Calculated properties

Task: estimate the MACE-MPA-0 (machine-learned potential) result for InGaAlP3 [Imm2] (-2% biaxial strain in the (001) plane).
Answer: volume 22 Å³/atom

Q: What does r2SCAN give for orthorhombic In4N3Sb [#25] (remark: doubtful)?
A: The density of states within about 0.2 eV of the Fermi level is 0.151 states/eV per atom.

Task: estimate the HSE06@PBE result for tetragonal ordered AlSb0.5As0.5 [#115].
Answer: calculated band gap 1.3 eV

Q: What does PBEsol give for orthorhombic Ni9PtFe2 [#65] (+1.6% [100] uniaxial strain, lateral dimensions fixed)?
A: The calculated band gap is 0.0 eV.

Task: estimate the r2SCAN result for monoclinic ordered Hf0.25Zr0.25Ti0.5O2 [#6].
Answer: volume 11 Å³/atom

Task: estimate the PBEsol result for rhombohedral GaInO3 [#155] ((0001) plane strained biaxially by -2%).
Answer: strain normal to the (0001) plane 1.946 %

Task: estimate the HSEsol result for monoclinic ordered YSc0.5In1.5N3 [#5].
Answer: calculated band gap 2.3 eV

Task: estimate the EAM (force field) result for trigonal Al3Ag2Co [#156] (remark: doubtful: it relaxed to a cell whose proportions differ from the given one's by over 8%).
Answer: elastic constant C44 24.79 GPa, Poisson's ratio (Hill average) 0.350, longitudinal speed of sound in a polycrystal 4.877 km/s, transverse speed of sound in a polycrystal 2.343 km/s and elastic Debye temperature 312.2 K